According to r²SCAN, rutile MgF2 ((001)-plane biaxial strain: -3%, cell clamped out of plane) has a theoretical Eg (direct) of 8.508 eV. Experimentally, unstrained MgF2 (P42/mnm) has a band gap of 12.2 eV.

According to LDA, a two-dimensional crystal of ZrSnSe4 (in-plane strain: +1%, biaxial) (remark: doubtful) has an electron work function of 6.23 eV.

According to rVV10, CO2 [R-3c] (at 2 GPa) has a frequency of the lowest Γ-point optical mode (negative values denote imaginary frequencies) of 47.81 1/cm.

According to HSE06+D3, C16H12N8O2 [P-1] has a theoretical Eg (direct) of 3.072 eV and a hole eff. mass (directional harmonic avg.) of 3.359 mₑ.